Simulation summary

1. BiSb11Te12 (Pm), close pair: MS-B86bl (remark: doubtful: it includes the strain energy of another functional's geometry) pairwise interaction energy ΔE_int (positive = repulsive) 0.003 eV
2. Br1 S5 Sn3 Te2 Zr1 (Cm, no. 8), far configuration: MACE-MPA-0 (machine-learned potential) pairwise interaction energy ΔE_int (positive = repulsive) 0.002 eV
3. Hg3Zn5FeSe9 (P31m), middle pair: r²SCAN (remark: doubtful) pairwise interaction energy ΔE_int (positive = repulsive) 0.094 eV
4. Al9 Ga1 Mn3 (Cm, no. 8), near pair: HISS (remark: doubtful: it includes the strain energy of another functional's geometry) pairwise interaction energy ΔE_int (positive = repulsive) -0.180 eV
5. Al8 Cu7 Ir1 O16 (C2/m, no. 12), middle impurity pair: GGA-PBEsol (remark: doubtful) pairwise interaction energy ΔE_int (positive = repulsive) -0.154 eV
6. Au1 C12 Mg7 (P1, no. 1), near pair: GGA-PBEsol pairwise interaction energy ΔE_int (positive = repulsive) -0.454 eV
7. Hf1 In7 Pt12 (P3m1, no. 156), middle impurity pair: optB88-vdW (remark: doubtful: it includes the strain energy of another functional's geometry) pairwise interaction energy ΔE_int (positive = repulsive) -0.685 eV
8. Al7 Ge1 Mg4 (C2, no. 5), middle impurity pair: HISS (remark: doubtful: it includes the strain energy of another functional's geometry) pairwise interaction energy ΔE_int (positive = repulsive) 0.060 eV
9. Cu5 Ga6 Sc1 Si1 (Cm, no. 8), near pair: r2SCAN+D3(BJ)-ATM+SOC (remark: doubtful: it includes the strain energy of another functional's geometry) pairwise interaction energy ΔE_int (positive = repulsive) 0.073 eV
10. Cl6 Sb1 Se11 (P1, no. 1), near pair: rVV10 (remark: doubtful: the reference from which the result counts may be unsound) pairwise interaction energy ΔE_int (positive = repulsive) 0.174 eV
11. C6 Sc8 Ti1 (P1, no. 1), near pair: r²SCAN (remark: doubtful: it includes the strain energy of another functional's geometry) pairwise interaction energy ΔE_int (positive = repulsive) -0.051 eV
12. Bi1 Hg7 O8 (Cm, no. 8), near pair: HSE06+D3(BJ) (remark: doubtful: it includes the strain energy of another functional's geometry) pairwise interaction energy ΔE_int (positive = repulsive) -1.215 eV
13. Li8 Na7 Pb1 S8 (Cm, no. 8), middle impurity pair: PET-OMat-S (machine-learned potential) pairwise interaction energy ΔE_int (positive = repulsive) 0.366 eV
14. Ti17Sn (Pmmm), middle pair: SevenNet-l3i5 (machine-learned potential) pairwise interaction energy ΔE_int (positive = repulsive) -0.006 eV
15. P1 Pb6 Sn1 Te6 (P1, no. 1), far configuration: GGA-PBEsol (remark: doubtful) pairwise interaction energy ΔE_int (positive = repulsive) 0.125 eV
16. Au2 Sb5 Se6 Si1 (P1, no. 1), near pair: BEEF-vdW (remark: doubtful: it includes the strain energy of another functional's geometry) pairwise interaction energy ΔE_int (positive = repulsive) 0.046 eV
17. Ir7 Sb1 Si10 (P1, no. 1), far configuration: GGA-PBEsol (remark: doubtful: the reference from which the result counts may be unsound) pairwise interaction energy ΔE_int (positive = repulsive) -0.421 eV
18. Mg5 Pt20 Sn2 Zn13 (C2/m, no. 12), middle impurity pair: r²SCAN (remark: doubtful) pairwise interaction energy ΔE_int (positive = repulsive) -0.005 eV
19. Cu13 O26 Sc11 Ti2 (P1, no. 1), far configuration: r2SCAN0 (remark: doubtful: it includes the strain energy of another functional's geometry) pairwise interaction energy ΔE_int (positive = repulsive) -0.070 eV
20. Cd5 Ru1 Te6 (P1, no. 1), near pair: WC (remark: doubtful: it includes the strain energy of another functional's geometry) pairwise interaction energy ΔE_int (positive = repulsive) -2.012 eV
21. As1 Ga6 In2 Se7 (P1, no. 1), near pair: SCAN+rVV10 (remark: doubtful: it includes the strain energy of another functional's geometry) pairwise interaction energy ΔE_int (positive = repulsive) -0.564 eV
22. Pd7 Sn1 Te8 (Cm, no. 8), far configuration: GGA-PBEsol (remark: doubtful) pairwise interaction energy ΔE_int (positive = repulsive) 0.197 eV
23. Al15 Ga6 P19 Si2 (P1, no. 1), far configuration: r2SCAN+D4 (remark: doubtful: the reference from which the result counts may be unsound) pairwise interaction energy ΔE_int (positive = repulsive) -0.267 eV
24. Cl1 Si15 (Cm, no. 8), middle impurity pair: LDA (remark: doubtful: it includes the strain energy of another functional's geometry) pairwise interaction energy ΔE_int (positive = repulsive) -2.168 eV